Q: What does HSE give for interstitial H in cubic Y2O3 (Ia-3) (charge 0, spin 1/2, about C3 symmetry, nucleus: Y with 6 O at 2.25 to 2.33 Å, 4.43 Å from the atom with the most spin, mean of 3 alike) (remark: this charge is never the stable one; the isotropic part lacks core polarization)?
A: The ⁸⁹Y Fermi contact coupling a_iso is -1.82 MHz and the Y-89 axial HFCC b (A∥ = a_iso + 2b) is -0.24 MHz.